Calculated properties

bare W(110), WF6 adsorbed on a full inhibitor layer of bis(dimethylamino)dimethylsilane (bound by SiMe2(NMe2)2 → SiC4H12N* + C2H6N*; 1.3 per nm²), 1.48 nm² cell | r²SCAN+rVV10 (remark: the inhibitors move aside, over an unknown barrier) | shortest distance from the molecule's F to the surface's W 2.05 angstrom | shortest W–W distance between the molecule and the surface 2.77 angstrom | precursor W height above the top non-hydrogen atom of the undisturbed layer -1.3 angstrom | total Bader charge of the adsorbed molecule -1.88 e